DFT results

At the r²SCAN level, cerium hafnium oxide (CeHf7O16) [P1, no. 1] (at 300 K) shows a κ_lat (a axis) of 6.1 W m⁻¹ K⁻¹, a κL,b of 6.2 W m⁻¹ K⁻¹ and a κL,c of 5.9 W m⁻¹ K⁻¹.
According to r2SCAN+U, cobalt manganese oxide (CoMn3O8) [P6_3mc, no. 186] (at 300 K) has a κ_lat (a axis) of 33 W m⁻¹ K⁻¹, a κL,b of 33 W m⁻¹ K⁻¹ and a κL,c of 30 W m⁻¹ K⁻¹.
According to r2SCAN+U, NaLiNi(PO4)F [P2_1/c, no. 14] (at 600 K) has a lattice heat conductivity of 1.6 W m⁻¹ K⁻¹, a phonon thermal conductivity of the isotopically pure crystal of 1.6 W m⁻¹ K⁻¹, a phonon thermal conductivity for a grain size of 100 nm of 1.5 W m⁻¹ K⁻¹, a lattice thermal diffusivity αL of 0.45 mm²/s, a volumetric specific heat at constant volume of 3.52 MJ/(m³ K) and a heat-capacity-weighted relative anharmonic linewidth (% of phonon frequency) of 7.9.
According to r²SCAN, EuGa2Si2O8 [P-3, no. 147] (at 600 K) has a κ_lat (a axis) of 1.5 W m⁻¹ K⁻¹, a κL,b of 1.5 W m⁻¹ K⁻¹ and a κL,c of 1.2 W m⁻¹ K⁻¹.
According to r²SCAN, BiRuTe [P21/c] (at 300 K) has a κ_lat (a axis) of 11 W m⁻¹ K⁻¹, a κL,b of 11 W m⁻¹ K⁻¹ and a κL,c of 11 W m⁻¹ K⁻¹.
At the r2SCAN+U level, sarcopside-type Ni3(PO4)2 (at 600 K) shows a lattice heat conductivity of 4.2 W m⁻¹ K⁻¹, a phonon thermal conductivity of the isotopically pure crystal of 4.2 W m⁻¹ K⁻¹, a phonon thermal conductivity for a grain size of 100 nm of 3.3 W m⁻¹ K⁻¹, a lattice thermal diffusivity αL of 1.2 mm²/s, a volumetric specific heat at constant volume of 3.39 MJ/(m³ K) and a heat-capacity-weighted relative anharmonic linewidth (% of phonon frequency) of 3.2.
According to r²SCAN, x-Ca2SiO4 [P21/c] (at 300 K) has a κ_lat (a axis) of 1.4 W m⁻¹ K⁻¹, a κL,b of 1.2 W m⁻¹ K⁻¹ and a κL,c of 1.3 W m⁻¹ K⁻¹.
At the r²SCAN level, Mn2SiSe4 [Pnma] (at 300 K) shows a κ_lat (a axis) of 1.3 W m⁻¹ K⁻¹, a κL,b of 1.7 W m⁻¹ K⁻¹ and a κL,c of 2.5 W m⁻¹ K⁻¹.